Calculated properties

Rb2ZrCl4Br2 [I4/mmm] by r2SCAN -> crystal density 3.309 g cm⁻³, average distance from each atom to its closest neighbor 2.773 Å, a-axis length 7.335 Å, cell length c 10.52 Å, average distance from the Zr site to its 6 nearest neighbors 2.526 Å
PdCu3 [Cmcm] by r2SCAN -> crystal density 9.899 g cm⁻³, average distance from each atom to its closest neighbor 2.544 Å, a-axis length 5.270 Å, lattice parameter b 8.860 Å, cell length c 4.269 Å, average distance from the Cu site to its 12 nearest neighbors 2.602 Å
Al3InSb4 [I4/mmm] by r2SCAN -> crystal density 5.717 g cm⁻³, average distance from each atom to its closest neighbor 2.869 Å, a-axis length 5.830 Å, cell length c 11.67 Å, average distance from the Sb site to its 6 nearest neighbors 2.917 Å
PtBiIn3 [Cm] by r2SCAN -> crystal density 9.328 g cm⁻³, average distance from each atom to its closest neighbor 2.793 Å, avg. distance from Bi to its 7 NNs 3.174 Å, avg. distance from Pt to its 7 NNs 2.781 Å
Ni9Mo2Ti [Fmmm] by r2SCAN -> crystal density 9.230 g cm⁻³, average distance from each atom to its closest neighbor 2.502 Å, a-axis length 5.012 Å, lattice parameter b 7.313 Å, cell length c 15.08 Å, average distance from the Ni site to its 12 nearest neighbors 2.535 Å
GeAl2O4 [Ama2] by r2SCAN -> crystal density 3.289 g cm⁻³, average distance from each atom to its closest neighbor 1.767 Å, a-axis length 8.102 Å, lattice parameter b 9.572 Å, cell length c 4.963 Å, avg. distance from Al to its 4 NNs 1.763 Å
LiBaSH [P4/nmm] by r2SCAN -> crystal density 3.452 g cm⁻³, average distance from each atom to its closest neighbor 2.511 Å, a-axis length 4.383 Å, cell length c 8.883 Å, first-shell ⟨d⟩ at the S site 2.365 Å
TaTiCo6 [P4/mmm] by r2SCAN -> crystal density 10.62 g cm⁻³, average distance from each atom to its closest neighbor 2.512 Å, a-axis length 3.572 Å, cell length c 7.138 Å, average distance from the Ti site to its 12 nearest neighbors 2.513 Å
ScBr2I [Cmcm] by PBEsol -> crystal density 4.317 g cm⁻³, average distance from each atom to its closest neighbor 2.716 Å, a-axis length 3.584 Å, lattice parameter b 13.15 Å, cell length c 10.82 Å, average distance from the Sc site to its 9 nearest neighbors 3.086 Å
LiTiPtAl [F-43m] by r2SCAN -> crystal density 8.064 g cm⁻³, average distance from each atom to its closest neighbor 2.646 Å, a-axis length 6.110 Å, average distance from the Al site to its 8 nearest neighbors 2.646 Å
InGa3BAs5 [R3m] by r2SCAN -> crystal density 5.341 g cm⁻³, average distance from each atom to its closest neighbor 2.364 Å, a-axis length 3.954 Å, cell length c 48.88 Å, first-shell ⟨d⟩ at the As site 2.432 Å
Zn4MoTi [P4/mmm] by r2SCAN -> crystal density 7.772 g cm⁻³, average distance from each atom to its closest neighbor 2.692 Å, a-axis length 2.712 Å, cell length c 11.78 Å, average distance from the Mo site to its 12 nearest neighbors 2.759 Å
Sr2N2Cl [C2/c] by PBEsol -> crystal density 4.125 g cm⁻³, average distance from each atom to its closest neighbor 2.065 Å, a-axis length 14.51 Å, lattice parameter b 4.021 Å, cell length c 6.748 Å, conventional unit-cell parameter β 102.6 °
Ta2Y4LaO12 [Cm] by r2SCAN -> crystal density 6.630 g cm⁻³, average distance from each atom to its closest neighbor 2.140 Å, a-axis length 12.46 Å, lattice parameter b 5.914 Å, cell length c 7.451 Å, conventional unit-cell parameter β 106.9 °
cubic Rb2S by r2SCAN -> crystal density 2.870 g cm⁻³, average distance from each atom to its closest neighbor 3.366 Å, a-axis length 7.774 Å, average distance from the Rb site to its 4 nearest neighbors 3.366 Å [experiment: density = 2912 kg/m³ (298 K), a = 7.665 Å (fluorite or antifluorite type)]
CaZn2Se3 [P3m1] by r2SCAN -> crystal density 4.283 g cm⁻³, average distance from each atom to its closest neighbor 2.505 Å, a-axis length 4.149 Å, cell length c 10.61 Å, average distance from the Ca site to its 4 nearest neighbors 2.764 Å
PtCuFe2 [P4/mmm] by r2SCAN -> crystal density 11.98 g cm⁻³, average distance from each atom to its closest neighbor 2.581 Å, avg. distance from Fe to its 12 NNs 2.629 Å, avg. distance from Cu to its 12 NNs 2.629 Å
PtAl2BaSi [I4mm] by r2SCAN -> crystal density 6.537 g cm⁻³, average distance from each atom to its closest neighbor 2.693 Å, a-axis length 4.375 Å, cell length c 11.00 Å, average distance from the Al site to its 4 nearest neighbors 2.628 Å
In2CuIr [Pmmm] by r2SCAN -> crystal density 12.01 g cm⁻³, average distance from each atom to its closest neighbor 2.817 Å, a-axis length 3.109 Å, lattice parameter b 3.664 Å, cell length c 5.888 Å, average distance from the Cu site to its 14 nearest neighbors 2.997 Å
Au2MoMg [P4/mmm] by PBEsol -> crystal density 13.07 g cm⁻³, average distance from each atom to its closest neighbor 2.833 Å, a-axis length 2.833 Å, cell length c 8.140 Å, average distance from the Au site to its 12 nearest neighbors 2.848 Å
V2WS2Se4 [Cm] by r2SCAN+D3(BJ) -> crystal density 6.359 g cm⁻³, average distance from each atom to its closest neighbor 2.432 Å, a-axis length 15.67 Å, lattice parameter b 3.263 Å, cell length c 7.304 Å, conventional unit-cell parameter β 111.4 °
ScCsSeTe [R3m] by r2SCAN -> crystal density 4.876 g cm⁻³, average distance from each atom to its closest neighbor 3.029 Å, a-axis length 4.196 Å, cell length c 25.77 Å, average distance from the Cs site to its 6 nearest neighbors 3.673 Å
ZrBaAs2O8 [P-3] by HSE06 -> crystal density 4.332 g cm⁻³, average distance from each atom to its closest neighbor 1.814 Å, a-axis length 5.409 Å, cell length c 7.661 Å, average distance from the Zr site to its 6 nearest neighbors 2.066 Å
Sr2GeO4 [Ama2] by r2SCAN -> crystal density 4.770 g cm⁻³, average distance from each atom to its closest neighbor 1.940 Å, a-axis length 7.915 Å, lattice parameter b 9.330 Å, cell length c 5.881 Å, closest interatomic contact involving strontium 2.355 Å